Calculated properties

Sc2HfSi2 (P4/mbm); r2SCAN; reflectance (450 nm): 43 %; reflectance (550 nm): 44 %; reflectance (633 nm): 46 %; reflectance (650 nm): 45 %
Na5Sn2 (R-3m); r2SCAN; mean Bader basin volume (Na): 11.6 Å³; mean Bader basin volume (Sn): 64.9 Å³
GdCrVO<sub>6</sub> (Cc), 155Gd Mössbauer spectrum; r2SCAN; isomer shift against a source in SmPd3 (Gd): 0.53 mm/s; quadrupole coupling (Gd): 3.49 mm/s; field gradient Vzz (Gd): 7.92 ×10²¹ V/m²; field gradient's asymmetry (Gd): 0.97
Y<sub>3</sub>Ga (Immm); r2SCAN; net moment: 0.0 μB/atom
La<sub>3</sub>Mg<sub>2</sub>Ga (Cmmm); r2SCAN; shear modulus: 22.0 GPa; Young's modulus: 55.6 GPa; Poisson ratio: 0.26; density: 4.97 g/cm³; hydrostatic bulk modulus: 39.2 GPa; universal anisotropy index: 1.9
KLi<sub>2</sub>TlF<sub>6</sub> (R3); r2SCAN shifted to the HSE06 gap; refractive index at 589 nm (across c): 1.56; refractive index at 589 nm (along c): 1.53
Sr<sub>2</sub>MgZn<sub>4</sub>Sn<sub>3</sub> (P-4m2); r2SCAN; volume: 24 Å³/atom
MgAg3Sn (Cmcm); r2SCAN; resistivity times mean free path along worst axis: 15.7 ×10⁻¹⁶ Ω m²
Ba<sub>2</sub>AuZn<sub>4</sub>Ga<sub>3</sub> (P-4m2); r2SCAN; field gradient Vzz (Ba): -3.08 ×10²¹ V/m²; field gradient's asymmetry (Ba): 0.22; quadrupole coupling size (Ba): 17.6 MHz; highest NQR line (Ba): 8.86 MHz
Y2Re3Si5 (P4/mnc); r2SCAN; nearest neighbours (Re–Si): 2.46 Å; nearest neighbours (Y–Si): 2.84 Å
Li3Fe2(PO4)3 (R-3); r2SCAN+U; energy of formation: -2.4 eV/atom
Ba<sub>2</sub>CdIrO<sub>6</sub> (Fm-3m); r2SCAN; electrons per atom (filled shells, O 2p): 5.1; band centre from the valence band top (filled shells, O 2p): -2.67 eV
Rb<sub>3</sub>Cu<sub>2</sub>NiBr<sub>8</sub> (P2<sub>1</sub>/m); r2SCAN+U+rVV10; volume: 31 Å³/atom
PrGaO3 (Pnma); HSE06 (remark: 4f levels left out); calculated least direct gap: 5.57 eV
ScPtAl<sub>4</sub> (Cmcm); r2SCAN; field gradient Vzz (Sc): 3.27 ×10²¹ V/m²; field gradient's asymmetry (Sc): 0.55; quadrupole coupling size (Sc): 17.4 MHz; highest NQR line (Sc): 3.61 MHz
YAg<sub>3</sub>P<sub>2</sub>S<sub>8</sub> (C2/c); HSE06; calculated band gap: 3.0 eV
HfNb<sub>2</sub>Pd<sub>5</sub>Pt<sub>4</sub> (I4/mmm); r2SCAN; colour CIELAB (L*): 78; colour CIELAB (a*): 1; colour CIELAB (b*): -6; colour CIELAB (C*): 6
La<sub>6</sub>C<sub>2</sub>NF<sub>3</sub> (C2/m); r2SCAN; interband ε2 (0.5 eV): 29; interband ε2 (0.75 eV): 12; interband ε2 (1 eV): 17; interband ε2 (1.25 eV): 7.7; interband ε2 (1.5 eV): 3.4; interband ε2 (2 eV): 3.1
K<sub>2</sub>AgSb (Cmcm); r2SCAN+rVV10; mean Bader basin volume (K): 24.1 Å³; mean Bader basin volume (Ag): 34.1 Å³; mean Bader basin volume (Sb): 51.0 Å³
CsFe(CO<sub>3</sub>)<sub>2</sub> (R-3); r2SCAN+U; electron mass (in the ab plane): 5.0 m_e
SrFeRhO<sub>6</sub> (P312); r2SCAN; mean spins with what they induce (Fe): 2.75 μB; mean spins with what they induce (Rh): 1.74 μB
Ba<sub>2</sub>MgBiSb (Cmc2<sub>1</sub>); r2SCAN+rVV10; energy above hull: 5 meV/atom; cohesive energy: 3.41 eV/atom; density: 5.39 g/cm³; formation energy with spin-orbit coupling: -1.081 eV/atom
Ag<sub>2</sub>Au<sub>4</sub>Zn<sub>3</sub> (C2/m); r2SCAN; unscreened plasma energy of free electrons: 7.53 eV; least unscreened plasma energy over polarisations: 7.28 eV; plasmonic quality −ε1/ε2 at 633 nm: 2.2; sunlight absorbed by an opaque piece: 19 %; daylight through a 10 nm film: 37 %; width of hyperbolic range: 0.00 eV
MgSb<sub>2</sub>F<sub>8</sub> (C2/m); r2SCAN+rVV10 shifted to the HSE06 gap; refractive index at long wavelengths: 1.65; electronic permittivity: 2.71; refractive index at 589 nm: 1.67; birefringence at long wavelengths: 0.056; birefringence at 589 nm: 0.061; Abbe number: 36
C12H20N2O6 (P-1); r2SCAN with spin–orbit coupling; valence spin splitting: 0.00 meV; valence spin splitting coefficient α: 0.00 eV Å; conduction spin splitting: 0.00 meV; conduction spin splitting coefficient α: 0.00 eV Å
IrAl3 (P63/mmc); r2SCAN; interband ε2 (0.5 eV): 4.5; interband ε2 (0.75 eV): 7.2; interband ε2 (1 eV): 8.8; interband ε2 (1.25 eV): 7.3; interband ε2 (1.5 eV): 6.5; interband ε2 (2 eV): 9.1
SrLa2Ru (P-3m1); r2SCAN; reflectance (450 nm): 47 %; reflectance (550 nm): 51 %; reflectance (633 nm): 52 %; reflectance (650 nm): 52 %
Sr<sub>2</sub>ScSbO<sub>6</sub> (P2<sub>1</sub>/c); r2SCAN; elastic constant (C11): 278 GPa; elastic constant (C12): 102 GPa; elastic constant (C13): 110 GPa; elastic constant (C22): 279 GPa; elastic constant (C23): 85.5 GPa; elastic constant (C33): 279 GPa
Cu<sub>2</sub>CdSnTe<sub>3</sub>S (Cm); r2SCAN+rVV10; bulk modulus: 56 GPa
RbTlIrCl<sub>6</sub> (P312); r2SCAN+rVV10 shifted to the HSE06 gap; calculated onset above band gap: 0.05 eV; onset of direct absorption at 10 per μm: 0.76 eV; direct absorption at 589 nm: 0.18 per μm; efficiency of an ideal solar cell 0.5 μm thick by direct absorption: 12.3 %
La<sub>3</sub>AsO<sub>3</sub> (R-3); r2SCAN; mean electron mass: 0.60 m_e
SnVSbO<sub>6</sub> (P-31c); r2SCAN+U; quadrupole coupling size (O): 6.21 MHz; highest NQR line (O): 1.67 MHz